DFT results

Calculations on the gas-phase reaction TiEt4 → TiHEt3 + C2H4 with CCSD(T)//PBE0-D3(BJ) (remark: not checked against measurements) yield a reaction enthalpy at 298 K of 132.0 kJ/mol.
Calculations on a single Pd adatom on suspended single-layer 1H-MoS2 containing one S vacancy in its upper face, at 2% biaxial tension with HSE06+rVV10 on r²SCAN+rVV10 geometries (remark: not checked against measurements) yield a barrier to pass through the sheet from where it lands (from above) of 4.70 eV and a barrier to pass through the sheet from where it lands (from below) of 2.64 eV.
With scalar-relativistic ωB97M-V, we obtain for an isolated pair of neutral Y and Ru atoms (lowest electronic state found, classical scattering by the repulsive part of the potential, by centre-of-mass energy) (remark: not checked against measurements) a momentum-transfer cross section (at 100 eV) of 4.43 Å², a momentum-transfer cross section (at 300 eV) of 2.98 Å², a momentum-transfer cross section (at 1000 eV) of 1.72 Å² and a momentum-transfer cross section (at 3000 eV) of 0.902 Å².
With optB88-vdW//rev-vdW-DF2, we obtain for CH2C(CH)CH/RuSi(110) (CsCl-type, Ru/Si-terminated) (remark: the same calculation in rev-vdW-DF2 missed its lab check) a formation energy (against CH4(g) and H2(g)) of 5.13 eV.
Calculations on the gas-phase dissociative electron attachment e⁻ + AlBr3(NCMe) → AlBr3⁻ + MeCN (NCMe: acetonitrile) with ωB97M-V//ωB97X-D3(BJ) (remark: not checked against measurements) yield a thermochemical threshold energy at 0 K of -0.26 eV.
With r²SCAN with semicore states, we obtain for the 32 In atoms in In-Ga-Zn oxide (amorphous, 4:2:3 metal atomic ratio) (quenched, defect-free, sample ID 4) (remark: such values missed their lab check, which had only other elements; a learned potential made the glass) a mean size of the quadrupole coupling C_Q of ¹¹⁵In (over all) of 226 MHz, a mean size of the quadrupole coupling C_Q of ¹¹⁵In (over the 14 bonded to 5 O) of 241 MHz and a mean size of the quadrupole coupling C_Q of ¹¹⁵In (over the 17 bonded to 6 O) of 214 MHz.
Calculations on a defect pair of Mg substituting for Si and Sn substituting for Si (Mg(Si)–Sn(Si)) in quartz (SiO2) (space group #154) (net magnetization 1 μB (q = +1), 0 μB (q = 0)) with DD-r²SCAN (remark: it has rearranged away from the named sites; the same atoms are lower as another defect) yield a transition level above valence band (+1/0) of 3.22 eV and a transition level below conduction band (+1/0) of 7.36 eV.
Calculations on the reaction MoCl5 → MoCl4* + Cl* at a full inhibitor layer of butylphosphonic acid (bound by BuPO3H2 + OH* → PC4H10O3* + H2O; 3.4 per nm²), less one molecule per cell, on amorphous TiO2 with 4.1×10¹⁴ OH/cm² (surface cell area 1.46 nm²) with optB88-vdW//r²SCAN+rVV10 (remark: not checked against measurements; from a constrained structure, not a true saddle; one patch of a glass that a learned potential made; the reference layer relaxed to a lower form) yield a transition-state energy (relative to the separated reactants) of 0.03 eV, an activation barrier (from the adsorbed state) of 1.32 eV and a shift of the transition-state energy by the inhibitor (inhibited less uninhibited surface, each at its best site) of 1.32 eV.
With HSE06+rVV10 on r²SCAN+rVV10 geometries, we obtain for lone rhenium atom on a free-standing one-layer 1T-SnS2 membrane with two S vacancies, one in each face and as near each other as possible (remark: the same calculation in r2SCAN+rVV10 missed its lab check; the top is a crossing of two electronic states; a second code binds it more weakly) an energy relative to the free atom (at the transition state for passing through) of -3.90 eV.
With harmonic transition-state theory on r²SCAN+rVV10//rev-vdW-DF2, we obtain for the dissociation of adsorbed CH2CHCHC into adsorbed CHCHCHC and H on Mo(110) (remark: the same calculation in rev-vdW-DF2 missed its lab check on barriers) a log10 of the forward rate constant in s⁻¹ (200 °C) of 10.7, a log10 of the forward rate constant in s⁻¹ (300 °C) of 11.1, a log10 of the forward rate constant in s⁻¹ (400 °C) of 11.5 and a log10 of the backward rate constant in s⁻¹ (300 °C, per site at unit coverages) of 4.3.
With HSE06 on r²SCAN geometries, we obtain for a hydroxyl's H at interstitial H (charge -1; with two electrons trapped on metals) in amorphous InGaZnO4 with a low mass density of 5.53 g cm⁻³ (remark: such values missed their lab check, which had only other elements; a learned potential made the glass; some sites may ionize in a larger cell; some sites aren't minima in HSE06; most sites include a lasting rearrangement of the glass; most sites are probably less stable than at charge +1) a size of the quadrupole coupling C_Q of ²H (mean over 32 sites) of 0.249 MHz, a size of the quadrupole coupling C_Q of ²H (lowest of 32 sites) of 0.148 MHz, a size of the quadrupole coupling C_Q of ²H (highest of 32 sites) of 0.310 MHz, a scatter (1σ) of the size of the quadrupole coupling C_Q of ²H (over 32 sites) of 0.045 MHz, a size of the quadrupole coupling C_Q of ²H (mean over the 5 sites where its O is bonded to 1 Ga and 1 Zn) of 0.269 MHz and a size of the quadrupole coupling C_Q of ²H (mean over the 3 sites where its O is bonded to 2 In) of 0.268 MHz.
Calculations on the reaction AsH3(g) → AsH2* + H* (dissociative adsorption) at two top atoms that surface each other across a trough (bare Si and bare Si) on otherwise hydrogen-terminated Si(110) surface (1.25 nm² supercell) with RPBE//r²SCAN+rVV10 (remark: not checked against measurements) yield an adsorption energy before reaction (negative if bound) of 0.11 eV and a reaction energy (from the separated reactants to the product) of -2.09 eV.
With scalar-relativistic ωB97M-V, we obtain for the titanium–cadmium neutral-atom pair in isolation (lowest-lying state found, measured from the free-atom dissociation limit) (remark: not checked against measurements) an interaction energy (0.7 Å apart) of 574.7 eV, an interaction energy (0.8 Å apart) of 342.4 eV, an interaction energy (0.9 Å apart) of 214.5 eV, an interaction energy (1 Å apart) of 139.3 eV, an interaction energy (1.1 Å apart) of 92.43 eV and an interaction energy (1.2 Å apart) of 62.20 eV.
With scalar-relativistic PBE0, we obtain for the chromium–palladium neutral-atom pair in isolation (lowest-lying state found, measured from the free-atom dissociation limit) (remark: not checked against measurements) an interaction energy (0.6 Å apart) of 999.7 eV, an interaction energy (0.7 Å apart) of 548.1 eV, an interaction energy (0.8 Å apart) of 313.8 eV, an interaction energy (0.9 Å apart) of 187.2 eV, an interaction energy (1 Å apart) of 114.8 eV and an interaction energy (1.1 Å apart) of 71.16 eV.
With r²SCAN + transition-state theory with r²SCAN vibrations, we obtain for TiSi2 (space group Cmcm) (0.2 at.% excess Si) (remark: this method missed its lab check on diffusion in compounds; leaves out a mechanism that could be faster; a lower path may exist) a Arrhenius activation energy at 300 °C of the net-transport (not tracer) diffusivity of whole formula units (along b) of 4.67 eV, a log10 of the net-transport (not tracer) diffusivity of whole formula units in cm²/s at 100 °C (along b) of -61.7, a log10 of the net-transport (not tracer) diffusivity of whole formula units in cm²/s at 300 °C (along b) of -39.7, a log10 of the net-transport (not tracer) diffusivity of whole formula units in cm²/s at 400 °C (along b) of -33.6, a prefactor of the net-transport (not tracer) diffusivity of whole formula units (along b) of 20 cm²/s and an activation volume of the net-transport (not tracer) diffusivity of whole formula units (along b) of 1.41 atomic volumes.
With PBEsol, we obtain for hexagonal Mg2Ni (space group #180) (r²SCAN geometry) a product ρλ of resistivity and mean free path (constant mean free path, along a) of 16.8 ×10⁻¹⁶ Ω m², a product ρλ of resistivity and mean free path (constant mean free path, along c) of 11.8 ×10⁻¹⁶ Ω m² and a product ρλ of resistivity and mean free path (constant mean free path, from the conductivity's mean over directions) of 14.7 ×10⁻¹⁶ Ω m².
Calculations on butanal adsorbed on β-phase Si3N4(0001) covered by 6.0 OH and 6.0 NH per nm² (surface cell area 1.50 nm²) with transition-state theory on rev-vdW-DF2//r²SCAN+rVV10 (remark: not checked against measurements; the slab has a lower form) yield a Arrhenius activation energy of molecular desorption (250 °C) of 0.57 eV, a log10 of the rate constant of molecular desorption in s⁻¹ (150 °C) of 9.9, a log10 of the rate constant of molecular desorption in s⁻¹ (250 °C) of 11.2, a log10 of the rate constant of molecular desorption in s⁻¹ (350 °C) of 12.1 and a log10 of the rate constant of molecular desorption in s⁻¹ (450 °C) of 12.7.
Calculations on adsorbed Ru(CH2CHCHCH) on Ru(0001) with preadsorbed O at 11.8 atoms/nm² (supercell area of 1.02 nm²) with rev-vdW-DF2 (remark: this method missed its lab check on clean surfaces) yield a formation energy (against Ru(s), CH4(g) and H2(g)) of 5.60 eV.
With PBEsol, we obtain for tetragonal (P42/nmc) Hf0.5Zr0.5O2:Sc with Sc at a cation-site fraction of 6.25% and compensating V_O at an O-site fraction of 1.56% (fully relaxed Hf15Zr15Sc2O63 supercell, one special quasi-random structure) (remark: the same calculation in r2SCAN+rVV10 missed its lab check; functionals disagree widely) a mean static permittivity (at fixed strain) of 62.0, a lowest principal static permittivity (at fixed strain) of 20.5, a middle principal static permittivity (at fixed strain) of 76.4 and a highest principal static permittivity (at fixed strain) of 89.0.
Calculations on yttrium and tantalum co-doped tetragonal-phase Hf0.5Zr0.5O2 (P42/nmc), at 12.5% and 12.5% of cation sites, respectively (fully relaxed Hf12Zr12Y4Ta4O64 supercell, one special quasi-random structure) with r²SCAN+rVV10 yield a density of 8.217 g/cm³ and an effective polar phonon frequency of 228 cm-1.
With B2GP-PLYP-D3(BJ)//ωB97X-D3(BJ), we obtain for the gas-phase dissociative electron attachment e⁻ + AlMe3(NMe3) → AlMe2(NMe3) + CH3⁻ (remark: not checked against measurements) a thermochemical threshold energy at 0 K of 3.68 eV.
Calculations on the oxygen–iridium neutral-atom pair in isolation (sign convention: + for a positive Ir end, state: lowest found) with scalar-relativistic r²SCAN yield a dipole moment (0.5 Å apart) of -1.31 D, a dipole moment (0.6 Å apart) of -1.53 D, a dipole moment (0.7 Å apart) of -3.89 D, a dipole moment (0.8 Å apart) of -3.44 D, a dipole moment (0.9 Å apart) of -3.13 D and a dipole moment (1 Å apart) of -2.77 D.
With RPBE, we obtain for tetragonal YCo2Si2 (yttrium cobalt silicide) (space group #139) (remark: not checked against measurements) a product ρλ of resistivity and mean free path (constant mean free path, along a) of 16.6 ×10⁻¹⁶ Ω m², a product ρλ of resistivity and mean free path (constant mean free path, along c) of 11.2 ×10⁻¹⁶ Ω m² and a product ρλ of resistivity and mean free path (constant mean free path, averaged over directions) of 14.3 ×10⁻¹⁶ Ω m².
Calculations on the aqueous cleavage of the Si-H bond of Si(OSiH3)2(SiH3)-H (a cluster model of silicon's native oxide) by F⁻ (extra explicit waters: 3, etchant: 1 M, mechanism: associative) with DLPNO-CCSD(T)/CBS//B3LYP-D4 plus ωB97M-V/SMD solvation (remark: this method missed its lab check; no saddle was found, so a constrained structure stands in for it) yield a Gibbs energy of the first transition state relative to the separated reactants (Si-F forms, 25 °C) of 57.7 kJ/mol.
With LC-ωPBE-D3(BJ)/SMD//B3LYP-D4 with no outer waters, we obtain for the aqueous conversion of [Zn(H2O)6]²⁺ (octahedral, singlet) to [Zn(H2O)5]²⁺ (trigonal bipyramidal, singlet) (balanced by liquid water) (remark: not checked against measurements) a standard Gibbs energy change at 25 °C of 10.0 kJ/mol.
Calculations on the *Al(CH3CH(CH2)CH3)3 + *TiBr4 → *Al(CH3CH(CH2)CH3)3Br + *TiBr3 step over the Al-terminated γ-TiAl (110) facet with harmonic transition-state theory on optB88-vdW//rev-vdW-DF2 (remark: the same calculation in rev-vdW-DF2 missed its lab check on barriers; the saddle is only one stage's, and another may be higher; DFT didn't follow the whole path) yield a log10 of the forward rate constant in s⁻¹ (200 °C, per site at unit coverages) of 10.2, a log10 of the forward rate constant in s⁻¹ (300 °C, per site at unit coverages) of 10.8, a log10 of the forward rate constant in s⁻¹ (400 °C, per site at unit coverages) of 11.3 and a log10 of the backward rate constant in s⁻¹ (300 °C, per site at unit coverages) of 9.1.
Calculations on the gas-phase bond fission of GaCl3(AsH3) yielding GaCl2(AsH3) + Cl with ωB97M-V//ωB97X-D3(BJ) (remark: not checked against measurements) yield a bond dissociation energy at 0 K of 4.30 eV.
With HSE06, we obtain for F substituting for O (F(O)) in monoclinic HfZrO4 (hafnium zirconium oxide) (space group #7) (polar orthorhombic phase, Hf and Zr in alternate (001) planes, charge 0, spin 1/2, on the O site with 1 Hf and 2 Zr at a mean 2.11 Å, about C1 symmetry, nucleus: Hf with 7 O at 2.05 to 2.25 Å, 3.25 Å from the atom with the most spin) a net spin on the atom (in its Voronoi cell) of 0.069 electrons, a net p spin on the atom (in its PAW sphere) of 0.001 electrons and a net d spin on the atom (in its PAW sphere) of 0.055 electrons.
Calculations on the reaction O-Hf(NEt2)3* + H2O → O-Hf(NEt2)2(OH)* + HNEt2 (co-reactant's ligand exchange; following O-H* + Hf(NEt2)4 → O-Hf(NEt2)3* + HNEt2; the grafted Hf is bonded to two O of the surface) on hydroxylated m-HfO2(-111) with 2.3 terminal and 2.3 bridging OH groups per nm² (1.31 nm² supercell) with rev-vdW-DF2//r²SCAN+rVV10 (remark: not checked against measurements) yield an adsorption energy before reaction (negative if bound) of -1.13 eV, a reaction energy (from the separated reactants to the separated products) of -1.21 eV and a reaction energy (from the separated reactants to the adsorbed products, before desorption) of -0.38 eV.
With PBEsol on rescaled r²SCAN geometries, we obtain for the Ti_Al + B_i defect complex in cubic Al (space group #225) (periodic simulation cell of 108 sites) (remark: not checked against measurements; takes r2SCAN's k-mesh correction, which is too large for this functional; the interaction reaches far, so further shells and periodic images may matter) a binding energy (of the most stable configuration found, positive if they attract) of 0.251 eV.
With RPBE, we obtain for Pt substituting for Ni (Pt(Ni)) in cubic NiSi2 (nickel silicide) (space group #225) (remark: not checked against measurements; the real crystal may never be dilute in its defects) a formation energy relative to that of Pt's most stable site (extreme Ni-rich limit, where a native defect costs no energy) of 0.26 eV, a formation energy relative to that of Pt's most stable site (extreme Si-rich limit, where a native defect costs no energy) of 0.00 eV and a formation energy relative to that of Pt's most stable site (chemical potentials midway between their two extremes) of 0.00 eV.
With scalar-relativistic PBE0, we obtain for an isolated pair of neutral Mn and Cu atoms (lowest electronic state found, relative to the separate atoms) (remark: not checked against measurements) an interaction energy (0.6 Å apart) of 606.2 eV, an interaction energy (0.7 Å apart) of 339.7 eV, an interaction energy (0.8 Å apart) of 201.8 eV, an interaction energy (0.9 Å apart) of 123.3 eV, an interaction energy (1 Å apart) of 76.55 eV and an interaction energy (1.1 Å apart) of 48.32 eV.